Calculated properties

trigonal CuGa2Si2 in P-3m1 by r²SCAN → crystal density 4.85 g/cm3, energy relative to competing phases 27 meV per atom, energy of cohesion 3.81 eV/atom, D(EF) 0.18 per eV per atom
monoclinic Sb2SiS6 in C2 by r2SCAN+rVV10 → formation energy -0.36 eV/atom
orthorhombic Lu2FeRuC2 in Pmmm by r²SCAN → highest magnetic moment on any atom 1.75 μ_B, μ0M 0.00 T, magnitude of the spin polarization at the Fermi level 0.00 %, energy of the lowest non-ferromagnetic order relative to the ferromagnetic state -107.4 meV per magnetic atom
SiO2 in C2/m by r2SCAN+U+rVV10 → crystal density 2.42 g/cm3 [expt.: SiO2 (amorphous, fused quartz): density = 2200 kg/m³ (298 K)]
Mg3TeO5 in P21/m by r2SCAN+rVV10 → net spin moment 0.00 Bohr magnetons per atom
tetragonal rubidium orthosilicate (Rb4SiO4) in I-4 by r²SCAN → formation energy -2.09 eV/atom
cubic Y3Al3V2O12 in Ia-3d by r2SCAN+U (remark: the magnetic order is undecided) → net spin moment 0.20 Bohr magnetons per atom
monoclinic HfTiMnNiSi2(10-1) surface in P21/m by r2SCAN+rVV10 → electron work function 4.06 eV
triclinic Ba2GaSe3 in P-1 by r²SCAN → formation energy -1.79 eV/atom
cubic Gd2Nb2O7 in Fd-3m by r2SCANh → calculated minimum direct band gap 1.31 eV, crystal density 7.25 g/cm3
monoclinic KNiAl2(PO4)3·2H2O in C2/c by r2SCAN+U → bulk modulus 85 GPa
orthorhombic TlCu3Ti2S5 in Cmcm by r²SCAN → modulus of rigidity (G) 36 GPa, Young's modulus E 93 GPa
monoclinic arsenic telluride (As2Te3) in P21/c by HSE → calculated minimum direct band gap 1.37 eV [expt.: band gap = 1.0 eV]
cubic Mn2MoAl in Fm-3m by r²SCAN → calculated VBM–CBM gap 0.00 eV
monoclinic SbSe3 in C2 by r2SCAN+rVV10 → crystal density 5.75 g/cm3, energy relative to competing phases 95 meV per atom, energy of cohesion 2.81 eV/atom, D(EF) 0.00 per eV per atom
orthorhombic ThFe2SiC in Cmcm by r²SCAN → modulus of rigidity (G) 90 GPa, Young's modulus E 223 GPa
orthorhombic HfTi2Cr3Ge3 in Amm2 by r²SCAN → bulk modulus 124 GPa
trigonal Ge2Te in P3m1 by r2SCAN+rVV10 → calculated VBM–CBM gap 0.00 eV
FeMoO3 in C2/m by r2SCAN+U, by a search for non-collinear orders → M_tot (noncollinear) 0.00 μB per formula unit
orthorhombic WCoNi2 in Pmmn by r²SCAN → cell volume per atom 11.6 A^3/atom
rhombohedral Ba3VO4(PO4) in R3m by r2SCAN+U → cell volume per atom 15.3 A^3/atom
hexagonal InSn3 in P6/mmm by r2SCAN+rVV10 → crystal density 7.30 g/cm3, energy of cohesion 3.21 eV/atom, D(EF) 0.449 per eV per atom
orthorhombic LiLa7Fe6C14 in Amm2 by r²SCAN → cell volume per atom 14.4 A^3/atom
Be15Al4O21 in Cm, gap: HSE06, wavelength: 150, thickness: 500 by r2SCAN with independent particles and HSE06's gap, at long wavelengths → zero-frequency IPA refractive index n(0) 1.68, static birefringence Δn (IPA) 0.004